crystal & case & method & remark & saddle-point distance R(H···C) of the bond formed in the reaction [Å] & saddle-point distance R(Al···O) of the bond formed in the reaction [Å] & TS bond length of the scissile O-H bond [Å] & TS bond length of the scissile Al-C bond [Å] & saddle-point imaginary-mode frequency (lower bound) [1/cm] \\
\hline
α-cristobalite SiO$_{2}$(101) surface with 4.9 single silanol groups/nm² & reaction Mg-O-H* + AlMe3 → Mg-O-AlMe2* + CH4 (next cycle's ligand exchange; following O-H* + MgCp2 → O-Mg(C5H5)* + CpH and then O-Mg(C5H5)* + H2O → O-Mg(OH)* + CpH; the grafted Mg is bonded to two O and one OH of the surface), 1.63 nm² surface cell & r²SCAN+rVV10 & the reference surface relaxed to a lower form; the starting fragment isn't quite the equation's; the surface rearranged as it relaxed & 1.44 & 1.79 & 1.24 & 2.14 & 1294 \\